Simulation summary

Ba2FeMoO6 (space group Immm)
functional: r2SCAN+U shifted to the HSE06 gap
long-wavelength refractive index: 2.47
electronic contribution to the dielectric constant: 6.10
refractive index n (λ = 589 nm): 2.08
direct absorption onset at α = 1 μm⁻¹: 1.57 eV
theoretical absorption threshold measured from the band-gap energy: 0.45 eV
direct absorption onset at α = 10 μm⁻¹: 1.63 eV

YAgAu (space group I4mm)
functional: DFT (r2SCAN)
imaginary part of the dielectric constant due to interband transitions at 3 eV: 10
imaginary part of the dielectric constant due to interband transitions at 5 eV: 6.6

SbPO2Cl6 (space group P21/c)
functional: r2SCAN+rVV10
energy separation ΔE to the next valence band: 0.00 eV

Li3Y2ScS6 (space group C2/m)
functional: DFT (r2SCAN)
E above hull: 7 meV/atom
crystal binding energy relative to isolated atoms: 4.98 eV per atom
ρ_calc: 3.07 g/cm^3

LiLaW2O8 (space group P-1)
functional: DFT (r2SCAN)
number of electrons in occupied 5d states per La atom: 1.0
centre of gravity of the occupied La 5d states with respect to the top of the valence band: -2.74 eV
number of electrons in occupied 4f states per La atom: 0.2
centre of gravity of the occupied La 4f states with respect to the top of the valence band: -1.69 eV
number of electrons in occupied 5d states per W atom: 3.1
centre of gravity of the occupied W 5d states with respect to the top of the valence band: -3.73 eV

Sn3GeSe4 (space group Pmn21)
functional: r2SCAN+rVV10
mean Sn Bader volume: 23.6 Å^3
mean Ge Bader volume: 20.8 Å^3
mean Se Bader volume: 29.8 Å^3

NiAg3Al6 (space group Pnnm)
functional: DFT (r2SCAN)
DOS(EF): 0.23 per eV per atom

V6Mo5Pd (space group Immm)
functional: DFT (r2SCAN)
shear modulus: 91.3 GPa
E: 242 GPa
ν: 0.33
ρ_calc: 8.67 g/cm^3
bulk modulus B: 233 GPa
universal elastic anisotropy index: 0.58

LiPt2CdH (space group P4/mmm)
functional: DFT (r2SCAN)
CIELAB lightness: 75
CIELAB a* (+ red, − green): -2
color parameter b*: 0.00
CIE 1976 a,b chroma: 2

BaZnV2O7 (space group P2_1/c)
functional: DFT (r2SCAN)
magnitude of e²qQ/h at the Zn site: 16.2 MHz
highest nuclear quadrupole resonance frequency of zinc: 4.31 MHz

Sr3Cu4Si2 (space group C2/m)
functional: DFT (r2SCAN)
EFG tensor eigenvalue Vzz for Si: 1.32 ×10²¹ V/m²
(Vxx − Vyy)/Vzz at the Si site: 0.41

LiTl2VCl5 (space group Cmc2_1)
functional: r2SCAN+U+rVV10
number of electrons in occupied 6s states per Tl atom: 1.9
centre of gravity of the occupied Tl 6s states with respect to the top of the valence band: -4.27 eV
number of electrons in occupied 6p states per Tl atom: 0.8
number of electrons in occupied 3d states per V atom: 3.6
centre of gravity of the occupied V 3d states with respect to the top of the valence band: -1.03 eV
number of electrons in occupied 3p states per Cl atom: 5.5

Y2Zn3 (space group Fdd2)
functional: DFT (r2SCAN)
NN Zn–Zn separation: 2.55 Å
NN Y–Zn separation: 3.00 Å

LaMgPd (space group Pnma)
functional: DFT (r2SCAN)
λ_dip (reflectance): 400 nm
reflectance at the dip: 41 %

Ca2Pt4GeSi3 (space group P-4m2)
functional: DFT (r2SCAN)
optical reflectivity R at 450 nm: 47 %
optical reflectivity R at 550 nm: 62 %
optical reflectivity R at 633 nm: 69 %
optical reflectivity R at 650 nm: 69 %

La5Ir2Ge5 (space group C2/m)
functional: DFT (r2SCAN)
average interband ε₂ between 800 and 2500 nm: 36

SrGa2S4 (space group Fddd)
functional: r2SCAN+SOC
SOC-induced valence-band spin splitting: 0.00 meV
VB spin-splitting coefficient α: 0.00 eV Å
conduction-band spin splitting Δc: 0.00 meV
conduction-band spin-splitting constant α: 0.00 eV Å

C13H8CuN4O6 (space group P-1)
functional: r2SCAN+rVV10
electron band mass: 25.00 m0

PrPS4 (space group I4_1/acd)
functional: r2SCAN shifted to the HSE06 gap
refractive index perpendicular to the c axis at 589 nm: 2.41
index of refraction for c-polarized light (589 nm): 2.45

Li2SeO3 (space group P-1)
functional: hybrid DFT (HSE06)
theoretical band gap: 5.65 eV

Na2AmF6 (space group P-1)
functional: DFT (r2SCAN)
net magnetization: 0.52 T

V2PdPt (space group Cmmm)
functional: DFT (r2SCAN)
number of electrons in occupied 3d states per V atom: 3.8
occupied V 3d band center relative to the Fermi level: -1.77 eV
number of electrons in occupied 4d states per Pd atom: 9.2
occupied Pd 4d band center relative to the Fermi level: -3.94 eV
number of electrons in occupied 5d states per Pt atom: 8.9
occupied Pt 5d band center relative to the Fermi level: -4.27 eV

Sb(SO4)2 (space group P-3m1)
functional: r2SCAN+rVV10
optical reflectivity R at 450 nm: 4 %
optical reflectivity R at 550 nm: 19 %
optical reflectivity R at 633 nm: 13 %
optical reflectivity R at 650 nm: 12 %

La5YP6 (space group C2/m)
functional: r2SCAN+rVV10
formation energy: -1.81 eV per atom